Computed values

We ran HISS on O interstitial near the amorphous Al2O3/amorphous InGa3Zn2O8 interface (2.9 Å into the amorphous Al2O3 from interface 2, bonded to 4 Al at charge +2, bonded to 3 Al at charge -2) (remark: one site in one model; the defect moves or rebonds away from this site; the same calculation in HSE06 missed its lab check) and found that its effective Hubbard correlation energy U of the defect at charge +1 is -0.69 eV.
When Co incorporated on the Ga sublattice (CoGa) in InGaZnO4 (P2/m) (Ga and Zn ordered in rows, charge 0, spin 2, about Cs symmetry, nucleus: Zn with 4 O at 1.98 to 2.01 Å, 3.34 Å from the atom with the most spin, mean of 2 alike) is calculated with DD-PBE0 on HSE06 geometries, the CQ(⁶⁷Zn) is -5.68 MHz and the net unpaired spin inside the atomic Voronoi polyhedron is 0.006 electrons.